DFT results

We ran r2SCAN on an O atom (bonded to 3 Ga; 2.42 Å from the defect) at an O vacancy holding one H (charge -1; as H on metal; the missing O was bonded to 1 In, 2 Ga and 1 Zn; nearest metals Ga at 2.0 Å, Zn at 2.0 Å, Ga at 2.2 Å, In at 2.4 Å and Zn at 3.3 Å) in a-InGaZnO4 (remark: such values missed their lab check; a learned potential made the glass; it may ionize in a larger cell; metals trap two of the electrons, and in HSE06 such forms are almost never as stable as charge +1) and found that its ¹⁷O C_Q is 5.13 MHz and its EFG tensor asymmetry is 0.42.
When Lu-doped tetragonal (P42/nmc) ZrO2 with Lu on 18.8% of cation sites and compensating vacancies on 4.69% of O sites (no applied stress, one SQS realization with cell contents Zr26Lu6O61) is calculated with LDA (remark: the same calculation in r2SCAN+rVV10 missed its lab check; the polar phase is strongly distorted; nearer to cubic than to tetragonal), the energy relative to the polar orthorhombic Pca2_1 phase is -80.4 meV per formula unit.
When cyclo[CH(SiCl3)CHCHCHCH] adsorbed on Si-terminated Mo3Si(110) is calculated with detailed balance with unit sticking on rev-vdW-DF2 (remark: this method missed its lab check on binding energies), the base-10 logarithm of the desorption rate constant in s⁻¹ at 200 °C is 10.1, the base-10 logarithm of the desorption rate constant in s⁻¹ at 300 °C is 11.5 and the base-10 logarithm of the desorption rate constant in s⁻¹ at 400 °C is 12.5.
When Ta(HCl)NCl3/ε-TaN(10-11) (N-terminated surface) is calculated with optB88-vdW//rev-vdW-DF2 (remark: the same calculation in rev-vdW-DF2 missed its lab check; some starts fell apart, so it may be short-lived), the formation energy taking Ta(s), HCl(g), NH3(g) and H2(g) as the reference states is -7.69 eV.